Calculated properties

## gallium nitride (GaN), Mn substitutional on Ga next to a Si substitutional on Ga, charge 0, spin 5/2, about Cs symmetry, nucleus: Ga with 4 N at 1.91 to 1.96 Å, 3.18 Å from the atom with the most spin
r2SCAN on HSE06 geometries results
remark: the isotropic part lacks core polarization; in a test radical the isotropic part was over 25% off the all-electron value
isotropic ⁶⁹Ga hyperfine coupling a: 10.2 MHz
axial ⁶⁹Ga hyperfine coupling b (A∥ = a + 2b): 0.64 MHz

## β-gallium oxide (No. 12), Ca substitutional on Ga next to a native Ga interstitial, charge +1, spin 1/2, on the Ga site with 6 O at a mean 2.00 Å, about C1 symmetry, nucleus: Ga with 4 O at 1.86 to 1.93 Å and 1 Ga at 2.47 Å, part of the defect, 2.47 Å from the atom with the most spin
r2SCAN on HSE06 geometries results
remark: this charge is never the stable one; the isotropic part lacks core polarization; in a test radical the isotropic part was over 25% off the all-electron value
isotropic ⁶⁹Ga hyperfine coupling a: 1013 MHz
axial ⁶⁹Ga hyperfine coupling b (A∥ = a + 2b): 46.4 MHz